{"compound": "PbSiC2", "space_group": "P3m1", "system": "neutral Pb-on-Si antisite (site 1 of 2), 32-atom cell, from the pure elements", "method": "PBEsol", "formation energy [eV]": 2.64}
{"compound": "Au", "space_group": "Fm3̄m", "system": "(111) surface plane, slab thickness = 14.4 Å", "method": "r²SCAN", "density of states within about 0.2 eV of the Fermi level [states/eV per atom]": 0.281}